First-principles data

Task: estimate the HSE06 ΔSCF on r2SCAN geometries result for an O atom (neighbours Ga at 1.85 Å (which has 4 O), Zn at 1.99 Å (5 O), In at 2.19 Å (6 O)) in In-Ga-Zn oxide (amorphous, 2:1:2 metal atomic ratio) (defect-free, quenched sample 3) (remark: not checked against measurements; a learned potential made the glass).
Answer: core-level O 1s binding-energy shift (relative to its element's mean in the defect-free film) -0.58 eV

Task: estimate the a collision-limit estimate on ωB97M(2)//PBE0-D3(BJ) result for the gas-phase reaction Ni(OAc)2 → Ni(OAc) + OAc (remark: not checked against measurements; a ground state's spin is unsure).
Answer: log10 of an upper bound on the high-pressure rate constant in s⁻¹ (200 °C) -23.4, log10 of an upper bound on the high-pressure rate constant in s⁻¹ (300 °C) -15.9 and log10 of an upper bound on the high-pressure rate constant in s⁻¹ (400 °C) -10.6

Task: estimate the r2SCAN+rVV10 result for a proton bound to O at the head-to-tail 90° domain wall on (101) in tetragonal PbTiO3 (charge +1, defect at (0.5, 0, 0.5) of the non-polar parent's cell, one defect per 89 Å² of wall) (remark: not checked against measurements; the periodic cell distorts the wall's potential step; uncorrected for its images' field, which can attract the wall; a lower bound).
Answer: highest overall climb for the wall to pass the defect (easier direction) 0.153 eV and highest overall climb for the wall to pass the defect (harder direction) 0.172 eV

Task: estimate the LAK on r2SCAN geometries result for an O atom (bonded to 1 In and 2 Ga; 4.00 Å from the defect) at an O vacancy (charge 0; the missing O was bonded to 1 In, 1 Ga and 2 Zn; nearest metals Ga at 1.7 Å, In at 1.8 Å, Zn at 2.5 Å, Zn at 2.6 Å and Ga at 3.4 Å) in non-crystalline InGaZnO₄ formed by cooling at 270 kelvin per picosecond (remark: such values missed their lab check; a learned potential made the glass).
Answer: quadrupole coupling C_Q of ¹⁷O 4.80 MHz

Task: estimate the RPBE//r2SCAN+rVV10 result for the reaction Ga* + F* + SiH4(g) → GaH* + SiH3F(g) at a top Ga atom (originally bonded to 3 F and 2 O) on fluorinated β-Ga₂O₃ (010) surface with an F coverage of 11.6 nm⁻² (1.37 nm² cell) (remark: not checked against measurements; a state may be metastable; the surface is metastable, as it has a lower form).
Answer: reaction energy of the ligand's uptake -0.82 eV

Q: What does HSE06 (partly with r2SCAN force constants) + T-matrix and Boltzmann transport give for H in an interstitial position in 4H-SiC [P6₃mc, no. 186] (4H polytype, charge -1, no free-carrier scattering, 1e20 defects/cm³) (remark: the same calculation in r2SCAN missed its lab check on dopants that give free carriers; the defect's scattering is probably a little low)?
A: The mean phonon-defect scattering rate (2 THz) is 0.12 ns⁻¹, the mean phonon-defect scattering rate (3 THz) is 0.67 ns⁻¹, the mean phonon-defect scattering rate (4 THz) is 2.6 ns⁻¹, the mean phonon-defect scattering rate (6 THz) is 46 ns⁻¹, the mean phonon-defect scattering rate (8 THz) is 130 ns⁻¹ and the mean phonon-defect scattering rate (12 THz) is 47 ns⁻¹.

Q: What does PBEsol on HSE06 geometries give for Sn on Si's site next to interstitial O in α-quartz SiO2 [P3221] (charge +2, spin 1, about C1 symmetry, nucleus: Si with 4 O at 1.56 to 1.92 Å, 2.77 Å from the atom with the most spin)?
A: The net spin on the atom (in its Voronoi cell) is 0.024 electrons.

Q: What does ωB97M-V/SMD//B3LYP-D4 give for the aqueous cleavage of the Si-Si bond of Si(GeH3)2(OH)-SiH3 (a cluster model of SiGe) by water (3 further explicit waters, in pure water, direct path with no adduct) (remark: this method missed its lab check)?
A: The Gibbs energy barrier at 25 °C (largest rise from the reactants or any minimum reached first) is 104.8 kJ/mol and the log10 of the Eyring rate per bond in s⁻¹ (25 °C, in pure water) is -5.6.

Q: What does scalar-relativistic PBE0 give for an isolated neutral B–Re atom pair (lowest electronic state found, relative to the separate atoms) (remark: not checked against measurements)?
A: The interaction energy (0.5 Å apart) is 582.7 eV and the interaction energy (0.6 Å apart) is 326.0 eV.

Task: estimate the DFT-HSE06 result for m-Hf₀.₅Zr₀.₅O₂ (space group P21/c) with substitutional La at 6.25% and Sc at 6.25% of cation sites plus charge-compensating vacancies at 3.12% of O sites (stress-free, one quasi-random Hf14Zr14La2Sc2O62 cell).
Answer: mean static permittivity (at fixed strain) 18.6, lowest principal static permittivity (at fixed strain) 16.0, middle principal static permittivity (at fixed strain) 19.2 and highest principal static permittivity (at fixed strain) 20.5

Q: What does r2SCAN ΔSCF give for hexagonal La₂O₃ (atom: O with 4 La at 2.37 to 2.45 Å) (remark: such values missed their lab check)?
A: The core-level O 1s binding-energy shift (relative to the mean over O's sites in the perfect crystal) is 0.13 eV.

Task: estimate the HSE06 on r2SCAN geometries result for a Ga atom (bonded to 4 O; 3.80 Å from the defect) at interstitial H (charge +1; as a hydroxyl; nearest metals In at 2.6 Å, In at 2.6 Å, In at 2.8 Å, In at 2.9 Å and In at 3.1 Å) in amorphous In-Ga-Zn oxide (In:Ga:Zn = 3:1:1) (remark: such values missed their lab check; a learned potential made the glass; the sign means little, as η is near 1).
Answer: quadrupole coupling C_Q of ⁷¹Ga -13.7 MHz

Task: estimate the rev-vdW-DF2 result for CH3C(CH2)N adsorbed on Ni/Si-terminated NiSi(111).
Answer: shortest bond from adsorbate C to surface Si 1.97 Å, shortest bond from adsorbate N to surface Si 1.78 Å, shortest bond from adsorbate N to surface Ni 1.97 Å, C-H bond length within the adsorbate 1.10 Å, longest C-C bond length within the adsorbate 1.50 Å and C-N bond length within the adsorbate 1.30 Å

Task: estimate the rev-vdW-DF2//r2SCAN+rVV10 result for the removal of one surface atom as H2O(g) on rutile-type SnO₂(110) slab with 2.3 HCl per nm² adsorbed on its originally bare surface (1.29 nm² cell) (remark: not checked against measurements; an upper bound; sensitive to the slab's thickness).
Answer: removal energy (at the easiest site found, with any ligands taken from the surface) 3.37 eV

Task: estimate the DFT-HSE06 result for TiPt8 [I4/mmm] (r2SCAN structure).
Answer: ballistic conductance per area (across the (001) plane) 0.997 ×10¹⁵ S/m², ballistic conductance per area (across the (100) plane) 0.921 ×10¹⁵ S/m², ballistic conductance per area (across the (110) plane) 0.910 ×10¹⁵ S/m², ballistic conductance per area (across the (101) plane) 0.998 ×10¹⁵ S/m² and ballistic conductance per area (across the (111) plane) 0.994 ×10¹⁵ S/m²

Task: estimate the ωB97X-D3(BJ) result for gaseous Ta(SiCl3)Cl4 (name: tetrachloro(trichlorosilyl)tantalum).
Answer: largest Cl-Ta-Si angle 127 degrees